Calculated properties

RbBa$_{3}$TaO$_{6}$ in R$\bar{3}$c | r2SCAN0 | calculated electronic band gap 6.08 eV
UCo15Ga16 in Fm-3m | DFT-r2SCAN (remark: the magnetic order is undecided) | magnetic moment 0.28 μ_B/atom
Sc$_{4}$VC$_{4}$Br in R$\bar{3}$m | DFT-r2SCAN | magnetic moment 0.00 μ_B/atom
Ga$_{3}$AlTa$_{2}$Sb$_{2}$O$_{16}$ in P1 | DFT-r2SCAN | cell volume per atom 10.7 Å^3/atom
NbGeAs in P4/nmm | revTPSS | ρ$_{calc}$ 7.97 g/cm³ | DOS(E$_{F}$) 0.30 per eV per atom
HfNbC2 in P4/nmm | DFT-PBEsol | bulk modulus 283 GPa
Ag$_{2}$CdSnTe$_{2}$Se$_{2}$ in Fmm2 | r2SCAN+rVV10 | cell volume per atom 30.3 Å^3/atom
Li3BiZn2O6 in C2/m, neutral O vacancy, O-rich | DFT-r2SCAN | E$_{f}$ 2.05 eV
ZrRuPo in F$\bar{4}$3m | DFT-r2SCAN | cell volume per atom 22.1 Å^3/atom
AgMgAlS$_{3}$ in C222$_{1}$ | r2SCAN+rVV10 | bulk modulus 65 GPa
KMg$_{4}$P$_{3}$ in Cmcm | QSGW with the vertex | QP energy gap at the vertex-corrected QSGW level 2.96 eV | E$_{g}$^dir (QSGW + vertex) 2.96 eV
2H-NbTe2 in P63/mmc | r2SCAN+rVV10 | E$_{f}$ -0.54 eV per atom
TiMo$_{3}$C$_{4}$ in P$\bar{3}$m1 | DFT-r2SCAN | cell volume per atom 10.2 Å^3/atom
Hf$_{5}$TaPd$_{8}$ in P4/mmm | DFT-r2SCAN | magnetic moment 0.00 μ_B/atom
Ca2WTeO8 in P2/c | DFT-r2SCAN | E$_{f}$ -2.39 eV per atom
ordered Hf$_{1.5}$Zr$_{2.5}$N in Ibam | DFT-r2SCAN | magnetic moment 0.00 μ_B/atom
AgInSi2O6 in C2/c | DFT-r2SCAN | ρ$_{calc}$ 5.21 g/cm³ | formation energy with respect to competing phases 17 meV atom⁻¹ | cohesive energy per atom 5.44 eV per atom
Cs$_{2}$PtO$_{2}$ in I4/mmm | r2SCAN+rVV10 | magnetic moment 0.00 μ_B/atom
LiCa7Mg16F48 in P2, (100) surface | DFT-r2SCAN | γ$_{surf}$ 0.57 J m⁻²
Na$_{3}$Nb$_{2}$O$_{4}$ in P$\bar{3}$m1 | r2SCAN+rVV10 | E$_{f}$ -2.17 eV per atom
LiCu3BeSi2SeS6 in Cc, (010) surface | DFT-r2SCAN | γ$_{surf}$ 0.35 J m⁻²
RuSbAs in P2$_{1}$/c | DFT-r2SCAN | E$_{f}$ -0.35 eV per atom
double perovskite Sr2AlTaO6 in Fm-3m, (110) surface | DFT-r2SCAN | γ$_{surf}$ 1.66 J m⁻²
Ta4Si3N8 in P63/mmc | DFT-r2SCAN | bulk modulus 309 GPa